Simulation summary

[r2SCAN] TlI (space group Cmcm): net magnetization = 0.0 μB/atom
[r2SCAN+U] FeK3O4 (space group Fmm2, #42): net magnetization = 0.0 μB/atom
[HSE06] LaLiGe (space group Pnma, #62): net magnetization = 0.0 μB/atom
[r2SCAN] Ta5Th2N9 (space group P4/mmm, #123): net magnetization = 0.0 μB/atom